With r²SCAN+rVV10, we obtain for Pb5O4I2 (space group C2/m) an E$_{form}$ of -1.1 eV atom⁻¹.
With r²SCAN+U, we obtain for a neutral O vacancy defect (VO) in pyrochlore Tl$_{2}$Mn$_{2}$O$_{7}$ (in the oxygen-rich limit) an E$_{f}$ of 1.7 eV.
With the study of a defect (r²SCAN, against HSE06's band edges), we obtain for the H self-interstitial (H$_\text{i}$) in alpha-alane (AlH$_{3}$) a defect formation energy at mid-gap under the most favorable growth conditions of 0.27 eV.
Calculations on the (01$\bar{1}$5) corundum-type Rh$_{2}$O$_{3}$ surface with r²SCAN yield a surface energy σ of 2.0 J/m2.
Calculations on DyRu3B2 (space group No. 191) with r²SCAN yield a density of 10.35 g/cm³, an energy relative to competing phases of 1 meV per atom and a density of states at the Fermi energy of 0.60 per eV per atom.
Calculations on P in Si(001) at +1% strain under As at Δμ = −0.57 eV with LDA yield a surface free energy of 1.05 J/m2, a surface-clearing potential of -0.913 eV, an average surface stress f of 1.95 N/m and a distance to the nearest phase transition of 0.34 eV.
With GGA-PBE, we obtain for tetragonal TlCu$_{2}$Se$_{2}$ (space group No. 139) a density of 7.43 g/cm³, an energy relative to competing phases of -36 meV per atom, a cohesive energy of the solid of 3.11 eV atom⁻¹ and a density of states at the Fermi energy of 0.46 per eV per atom.
Calculations on rhombohedral YGaS$_{2}$ (space group No. 166) with r²SCAN yield an equilibrium crystal shape (ECS) flatness of 5.42, an elongation of the crystal's equilibrium form of 1 and a formation energy of a 5-nanometer particle of -1.467 eV atom⁻¹.
Calculations on monoclinic La$_{2}$PdAu (space group No. 11) with r²SCAN yield an E$_{form}$ of -0.9 eV atom⁻¹.
Calculations on orthorhombic Rb$_{5}$TeCl$_{3}$ (space group No. 63) with r²SCAN+rVV10 yield an energy relative to competing phases of 41 meV per atom.
With r²SCAN, we obtain for monoclinic CaCeBi$_{2}$O$_{6}$ (space group No. 6) a magnetic moment per atom of 0.0 μ_B/atom.
In the lab, BeSO4 (I-4) shows a density of 2.443 g/cm³ (tetragonal, 298 K). Calculations on α-BeSO$_{4}$ with r²SCAN yield a density of 2.50 g/cm³, an energy relative to competing phases of -185 meV per atom and a cohesive energy of the solid of 5.00 eV atom⁻¹.